DFT results

[DFT (PBEsol)] HfTi2IrSi4 [Pm]: unit-cell parameter a = 4.977 Å, lattice parameter b = 3.779 Å, c = 6.278 Å, mass density = 8.141 g/cm^3, average nearest-neighbor distance ⟨dNN⟩ = 2.495 Å, angle between the a and c axes of the conventional cell = 91.43 deg
[DFT (PBEsol)] Ge2Bi2Te5 [Cm]: theoretical minimum direct energy gap = 0.318 eV